{"formula": "RuO2(100) (P42/mnm) with an Al(111) (Fm-3m) overlayer, lattice match 4", "xc": "r2SCAN+rVV10", "work of separation [J/m²]": 5.38, "shortest distance across [Å]": 1.71, "contact potential [eV]": -1.68}
{"formula": "YN(100) (Fm-3m) with a Fe2O3(10-11) (R-3c) overlayer", "xc": "r2SCAN+rVV10", "work of separation [J/m²]": 1.66, "shortest distance across [Å]": 1.94, "interface dipole [eV]": 1.79}
{"formula": "WS2(0001) (P63/mmc) with a TiO2(101) (P42/mnm) overlayer", "xc": "r2SCAN+rVV10", "work of separation [J/m²]": 0.368, "shortest distance across [Å]": 2.91, "interface dipole [eV]": 0.227}
{"formula": "Fm-3m MgS(100) on I4/mmm Ba2ZrS4(001), fit 2", "xc": "r2SCAN+rVV10", "work of separation [J/m²]": 0.566, "shortest distance across [Å]": 2.54, "interface dipole [eV]": 1.29}
{"formula": "F-43m BAs(110) on I-42d CuGaTe2(110)", "xc": "r2SCAN+rVV10", "work of separation [J/m²]": 0.852, "shortest distance across [Å]": 1.98, "interface dipole [eV]": 0.738}
{"formula": "BP(110) (F-43m) with a V2C(010) (Pbcn) overlayer", "xc": "r2SCAN+rVV10", "remark": "this method failed a lab check: work of separation", "work of separation [J/m²]": 3.52}
{"formula": "Fm-3m CoSi2(111) on Fm-3m BaO(100)", "xc": "r2SCAN+rVV10", "remark": "this method failed a lab check: work of separation", "work of separation [J/m²]": 1.01}
{"formula": "Fm-3m LiBr(100) on I4mm BaSrTi2O6(110) [perovskite (100)]", "xc": "r2SCAN+rVV10", "work of separation [J/m²]": 0.942, "shortest distance across [Å]": 2.10, "interface dipole [eV]": 0.521}